First-principles data

Q: What does DFT-LDA give for monoclinic lutetium scandium gallium sulfide LuScGa4S8 (C2/m)?
A: The electronic density of states near the Fermi level (within about 0.4 eV) is 0.305 states/eV per atom.

Task: estimate the DFT (PBEsol) result for hexagonal Sr-Ag-Al-Ga compound Sr2Ag6AlGa3 (P-6m2) (remark: doubtful).
Answer: electronic density of states near the Fermi level (within about 0.4 eV) 0.431 states/eV per atom

Task: estimate the DFT-LDA result for monoclinic InSc2Te2S2 (C2/m).
Answer: electronic density of states near the Fermi level (within about 0.4 eV) 0.332 states/eV per atom and maximum zone-centre vibrational frequency of the computational cell 317.6 cm^-1

Q: What does r2SCAN+SOC give for monoclinic Y3GeTe2 (C2/m)?
A: The electronic density of states near the Fermi level (within about 0.4 eV) is 0.332 states/eV per atom.

Q: What does r2SCAN+SOC give for tetragonal molybdenum ruthenium silicide MoRu2Si (P4/mmm)?
A: The electronic density of states near the Fermi level (within about 0.4 eV) is 0.556 states/eV per atom.

Task: estimate the r2SCAN+rVV10 result for tetragonal Nb-Co-Al compound NbCo3Al2 (P4/mmm).
Answer: electronic density of states near the Fermi level (within about 0.4 eV) 0.504 states/eV per atom

Q: What does HSE06 hybrid DFT give for cubic zinc nitride ZnN (F-43m)?
A: The electronic density of states near the Fermi level (within about 0.4 eV) is 0.620 states/eV per atom.

Task: estimate the DFT-LDA result for ScAl3 (R-3m).
Answer: electronic density of states near the Fermi level (within about 0.4 eV) 0.345 states/eV per atom

Task: estimate the r2SCAN meta-GGA result for ZrCo3Al2 (P4/mmm).
Answer: electronic density of states near the Fermi level (within about 0.4 eV) 0.536 states/eV per atom and maximum zone-centre vibrational frequency of the computational cell 386.6 cm^-1

Task: estimate the DFT (PBEsol) result for Ca2CoPtN2 (Pmmm).
Answer: electronic density of states near the Fermi level (within about 0.4 eV) 0.512 states/eV per atom and maximum zone-centre vibrational frequency of the computational cell 986.8 cm^-1

Task: estimate the DFT (PBEsol) result for monoclinic Ti-Nb-Pd compound Ti3NbPd8 (C2/m).
Answer: electronic density of states near the Fermi level (within about 0.4 eV) 0.644 states/eV per atom

Q: What does r2SCAN+SOC give for In2AlN2Sb (P3m1) (remark: doubtful)?
A: The electronic density of states near the Fermi level (within about 0.4 eV) is 0.151 states/eV per atom.

Q: What does rMS-RPBEl give for trigonal Nb4Ta2C3N3 (P3m1)?
A: The electronic density of states near the Fermi level (within about 0.4 eV) is 0.381 states/eV per atom.

Q: What does PBEsol+SOC give for tetragonal lanthanum manganese nitride La3MnN (P4/mmm)?
A: The electronic density of states near the Fermi level (within about 0.4 eV) is 1.067 states/eV per atom, the largest atomic spin magnetic moment is 3.222 μB and the max. abs. orbital moment on a single atom is 0.008 μB.

Q: What does r2SCAN meta-GGA give for monoclinic Al2In4NSb5 (Pm)?
A: The electronic density of states near the Fermi level (within about 0.4 eV) is 0.142 states/eV per atom.

Q: What does vdW-DF-cx give for orthorhombic Ba-Sr-Ca-Zn compound Ba6SrCa2Zn3 (Cmm2) (ε_biax = +3% in the (001) plane)?
A: The electronic density of states near the Fermi level (within about 0.4 eV) is 1.234 states/eV per atom.

Q: What does r2SCAN+D3(BJ) give for ZrTi3N2 (Imma) (at 2 GPa)?
A: The electronic density of states near the Fermi level (within about 0.4 eV) is 0.476 states/eV per atom.

Task: estimate the optB88-vdW result for GeTe2 (P-3m1).
Answer: electronic density of states near the Fermi level (within about 0.4 eV) 0.601 states/eV per atom

Task: estimate the vdW-DF3-opt1 result for Ge3BiGaTe6 (R3m).
Answer: electronic density of states near the Fermi level (within about 0.4 eV) 0.345 states/eV per atom

Task: estimate the HSE06 hybrid DFT result for orthorhombic AlNiPtCo2Si (I212121) (-1.5% biaxial strain in (100), no Poisson relaxation).
Answer: electronic density of states near the Fermi level (within about 0.4 eV) 0.481 states/eV per atom, elastic strain energy 7.971 meV atom⁻¹ and average in-plane normal stress (+ tensile, − compressive) -6.731 GPa

Q: What does r2SCAN+D3(BJ) give for rhombohedral niobium tungsten oxide Nb3WO8 (R3m)?
A: The electronic density of states near the Fermi level (within about 0.4 eV) is 0.532 states/eV per atom and the maximum zone-centre vibrational frequency of the computational cell is 730.2 cm^-1.

Task: estimate the r2SCAN-L result for cubic Cu3AsSe4 (P-43m).
Answer: electronic density of states near the Fermi level (within about 0.4 eV) 0.513 states/eV per atom

Q: What does HSE06 hybrid DFT give for orthorhombic V-Pd-Zn-Cd compound V3Pd6Zn2Cd (Cmmm)?
A: The electronic density of states near the Fermi level (within about 0.4 eV) is 0.459 states/eV per atom and the formation energy referenced to the P4/mmm phases of VPd2Zn and VPd2Cd is 12.77 meV atom⁻¹.

Q: What does DFT (PBEsol) give for monoclinic yttrium nitride Y5N (C2/m)?
A: The electronic density of states near the Fermi level (within about 0.4 eV) is 1.076 states/eV per atom.

Task: estimate the WC result for orthorhombic Ca-Pt-Au-Al compound Ca2Pt5AuAl4 (Cmmm) (ε_[001] = +0.75%, uniaxial) (remark: doubtful).
Answer: electronic density of states near the Fermi level (within about 0.4 eV) 0.317 states/eV per atom

Q: What does r2SCAN meta-GGA give for tetragonal Mg-Cd-Zr-Zn compound MgCd3Zr4Zn4 (I4mm)?
A: The electronic density of states near the Fermi level (within about 0.4 eV) is 0.508 states/eV per atom, the maximum zone-centre vibrational frequency of the computational cell is 221.6 cm^-1 and the formation energy referenced to the P4/nmm phases of MgZrZn and CdZrZn is -13.90 meV atom⁻¹.

Q: What does r2SCAN+SOC give for monoclinic W-Nb compound WNb (P21/m)?
A: The electronic density of states near the Fermi level (within about 0.4 eV) is 0.707 states/eV per atom.

Task: estimate the WC result for tetragonal Ta-Mn-Ir compound TaMnIr2 (P4/mmm).
Answer: electronic density of states near the Fermi level (within about 0.4 eV) 0.748 states/eV per atom, spin polarization near EF -30.49 % and largest atomic spin magnetic moment 2.000 μB

Task: estimate the r2SCAN meta-GGA result for orthorhombic Hf-Cd-Ag compound Hf6CdAg5 (Cmm2).
Answer: electronic density of states near the Fermi level (within about 0.4 eV) 0.452 states/eV per atom

Task: estimate the r2SCAN meta-GGA result for trigonal MoWSi4C6 (P3m1).
Answer: electronic density of states near the Fermi level (within about 0.4 eV) 0.290 states/eV per atom

Task: estimate the DFT (PBEsol) result for orthorhombic Ir-Ru compound IrRu (Pmma).
Answer: electronic density of states near the Fermi level (within about 0.4 eV) 0.940 states/eV per atom, GH 180.1 GPa, E_Hill 465.3 GPa, maximum zone-centre vibrational frequency of the computational cell 243.3 cm^-1, ΔE_mix vs. P63/mmc Ru and P63/mmc Ir -89.19 meV atom⁻¹ and Poisson's ratio (Voigt–Reuss–Hill average) 0.292

Task: estimate the vdW-DF2 result for orthorhombic Ca-Ag-Sn compound CaAg2Sn2 (Fmmm).
Answer: electronic density of states near the Fermi level (within about 0.4 eV) 0.446 states/eV per atom